DFT results

matlockite (PbFCl) (P4/nmm), under biaxial strain of +3% in the (001) plane, other dimensions fixed | WC | hole mass (harmonic mean over directions): 1.389 m_e
Li2IBr (P4/mmm) | LAK (remark: doubtful) | hole mass (harmonic mean over directions): 1.010 m_e